{"formula": "gaseous Ti(allyl)Cl3", "case": "name: (allyl)trichlorotitanium", "xc": "ωB97M-V//ωB97X-D3(BJ)", "remark": "not checked against measurements; unsure, as CCSD(T) disagrees", "adiabatic ionisation potential (AIP) for forming the rearranged cation [eV]": 8.49}
{"formula": "gaseous RhI4", "case": "name: rhodium tetraiodide", "xc": "B2GP-PLYP-D3(BJ)//ωB97X-D3(BJ)", "remark": "not checked against measurements; a ground state's spin is unsure; this method's vertical and adiabatic electronic energies are in an impossible order, so at least one is poor", "adiabatic ionisation potential (AIP) for forming the rearranged cation [eV]": 9.03}
{"formula": "gaseous SbCl(OSiMe3)", "case": "name: chloro(trimethylsiloxo)antimony", "xc": "ωB97M-V//ωB97X-D3(BJ)", "remark": "not checked against measurements", "adiabatic ionisation potential (AIP) [eV]": 7.45}
{"formula": "gaseous Ni(OH)(dmamp)", "case": "name: (1-dimethylamino-2-methyl-2-propoxo)(hydroxo)nickel", "xc": "B2GP-PLYP-D3(BJ)//ωB97X-D3(BJ)", "remark": "not checked against measurements; spin-contaminated", "adiabatic ionisation potential (AIP) [eV]": 8.44}
{"formula": "gaseous NbCl4(OtBu)", "case": "name: (tert-butoxo)tetrachloroniobium", "xc": "B2GP-PLYP-D3(BJ)//ωB97X-D3(BJ)", "remark": "not checked against measurements; the ion is at best metastable", "adiabatic ionisation potential (AIP) [eV]": 9.36}
{"formula": "gaseous VCl3(NEt2)", "case": "name: trichloro(diethylamido)vanadium", "xc": "ωB97M-V//ωB97X-D3(BJ)", "remark": "not checked against measurements; the double hybrid and the other functionals disagree; the ion is at best metastable", "adiabatic ionisation potential (AIP) [eV]": 8.42}
{"formula": "gaseous Zr(OMe)3(NHMe2)", "case": "name: (dimethylamine)trimethoxozirconium", "xc": "ωB97M-V//ωB97X-D3(BJ)", "remark": "not checked against measurements", "adiabatic ionisation potential (AIP) [eV]": 4.14}
{"formula": "gaseous V(NtBu)H3", "case": "name: (tert-butylimido)trihydridovanadium", "xc": "B2GP-PLYP-D3(BJ)//ωB97X-D3(BJ)", "remark": "not checked against measurements; lacks the spin-orbit correction", "adiabatic ionisation potential (AIP) for forming the rearranged cation [eV]": 7.29}
{"formula": "gaseous Ti(OMe)3(AsH3)", "case": "name: (arsine)trimethoxotitanium", "xc": "ωB97M-V//ωB97X-D3(BJ)", "remark": "not checked against measurements", "adiabatic ionisation potential (AIP) [eV]": 5.37}